{"formula": "HgBO2", "sg": "P-1", "xc": "r²SCAN+rVV10", "binding energy of chains [meV/Å]": 316}